With r2SCAN+rVV10, we obtain for Sr2La2Se5 in P-3m1 (element: Se) a Se vacancy formation energy E_vac at the surface of 4.27 eV.